According to r2SCAN, ordered Bi-for-W substitution (1 per 16 W sites) in W (Im-3m) (uncharged W15Bi ordered cell, symmetry Pm-3m, pulled along [100] under uniaxial stress) has a dilatation at 15% applied strain in tension of 4.1 %, a dilatation at 17.5% applied strain in tension of 4.4 % and a dilatation at 20% applied strain in tension of 4.2 %.